{"compound": "trigonal ZnTiN2 (zinc titanium nitride)", "space_group": "P3m1", "method": "HISS", "band gap calculated with HISS [eV]": 2.66, "calculated excess of the smallest direct bandgap over the fundamental bandgap at the HISS level [eV]": 0.36}